Computed values

The band of the torsion of OH bonded to Hf (one mode per cell) at the reacting site before the step O-H* + O-Hf(OH)3* → (O)2Hf(OH)2* + H2O (earlier: HfCl4 binds at O-H and loses Cl as HCl, then H2O replaces the grafted group's Cl with OH, releasing HCl (three times)) on SiO2 (amorphous, surface OH: 4.1 nm⁻²) (1.5 nm² supercell) was studied in rev-vdW-DF2 (remark: not checked against measurements; one small patch, and a learned potential made the glass; less sure, as it couples to atoms that were held), where its I_IR per cell (E ⊥ surface) equals 0.9 km/mol.